NbRh [Pmma, orthorhombic], point defect Ti_Nb (site 2 of 2), 1 out of 12 by r²SCAN+SOC (remark: doubtful: the cells may differ in a second way, such as a distortion that only some of them made, so their differences needn't come from the stated change) -> electronic DOS in a window of about ±0.4 eV centered on the Fermi energy 0.678 states/eV per atom
Zn2WCu12 [C2/m] by GGA-PBEsol -> electronic DOS in a window of about ±0.4 eV centered on the Fermi energy 0.455 states/eV per atom, spin polarisation near the Fermi level -0.28 %, maximum spin magnetic moment on a single atom 0.245 Bohr magnetons, mixing energy relative to WCu4 and ZnCu4 in the R-3m structure 92.58 meV atom⁻¹
Ta3WMo2 [P4/mmm] by EAM (force field) -> Hill-averaged shear modulus G_H 91.97 GPa, Young's modulus E in the Hill approximation 242.9 GPa, elastic constant C11 324.7 GPa, elastic constant C12 174.8 GPa, elastic constant C13 175.5 GPa, elastic constant C33 325.7 GPa
Cs2KRhCl6 [Fm-3m], Ba substituting for K, 1 in 4 by r2SCAN meta-GGA -> unit-cell edge length a 10.70 Å, average distance from the dopant site to its 6 nearest neighbors 2.939 Å, relative change in volume per atom 1.550 %
zinc carbodiimide (ZnCN2) [I-42d, tetragonal], (110) surface plane, 6.2 Å thick layer by EV93 (remark: doubtful: the cells may differ in a second way, such as a distortion that only some of them made, so their differences needn't come from the stated change) -> EA 2.1 eV
Fe2HfF8(110) surface [I-42m, tetragonal], 10.4 Å thick layer by GGA-PBEsol (remark: doubtful: the cell isn't fully relaxed) -> surface energy γ 0.7 J/m²
V6W5Mo [C2/m], Nb substituting for W (site 2 of 3), 1 in 10 by r2SCAN meta-GGA -> electronic DOS in a window of about ±0.4 eV centered on the Fermi energy 0.947 states/eV per atom
Rh6Zn5B(001) surface [Immm, orthorhombic], 6.1 Å thick layer by r2SCAN meta-GGA -> surface energy γ 1.7 J/m²